Computed values

| Compound | System | Theory | Remark | Closest bonding distance of adsorbate Mg to surface Ru [Å] | Closest bonding distance of adsorbate C to surface Ru [Å] | Closest bonding distance of adsorbate H to surface Ru [Å] | Largest change in Mg–C bond distance upon adsorption [Å] | Largest change in C–H bond distance upon adsorption [Å] | Largest C-C bond length change upon adsorption [Å] |
|---|---|---|---|---|---|---|---|---|---|
| MgCp2 adsorbed on bare RuAl(110) | coverage 1.00 per nm², intact | r²SCAN+rVV10 | partly dissociated, with a bond stretched by over 18%; at best metastable, as a reacted form is lower in r2SCAN+rVV10 | 2.71 | 2.31 | 1.87 | 0.623 | 0.088 | 0.043 |